MoN (space group P31c, no. 159), Zr atom occupying a Mo lattice site (site 1 of 2), sublattice concentration 1/16 by LDA → mean density of states in a window of roughly ±0.4 eV centred on E_F 0.441 states/eV per atom
Pd₁₂Ag₃Ge (space group P4/mmm, no. 123), neutral antisite Ge on the Ag sublattice (site 2 of 2), calculated in a cell of 32 atoms by r²SCAN+SOC → mean density of states in a window of roughly ±0.4 eV centred on E_F 0.748 states/eV per atom
ZrMoN₂ (space group R-3, no. 148) by LDA → mean density of states in a window of roughly ±0.4 eV centred on E_F 0.325 states/eV per atom
PtAuBi₂(11-20) surface (space group R-3m, no. 166), film 8.0 angstroms in thickness by r²SCAN+rVV10 → work function 4.43 eV
TiMo3Te8 (space group Cm), Cl substituting for Te (site 1 of 4), 1 in 16 by r²SCAN+rVV10 → mean density of states in a window of roughly ±0.4 eV centred on E_F 0.364 states/eV per atom
Co₃PdNi(001) surface (space group Cmcm, no. 63), film 6.0 angstroms in thickness by r²SCAN → mean density of states in a window of roughly ±0.2 eV centred on E_F 0.768 states/eV per atom, spin polarisation of the electronic states near the Fermi level -62.29 %, largest atomic spin magnetic moment 2.130 Bohr magnetons
Sc₃CoIn (space group P6₃/mmc, no. 194) by GAM → theoretical electronic band gap 0.00 eV
BaMg₃Ga₂(100) surface (space group C2/m, no. 12), film 7.7 angstroms in thickness by MS1 (remark: doubtful: it includes the strain energy of another functional's geometry) → surface energy per unit area 0.67 J m⁻²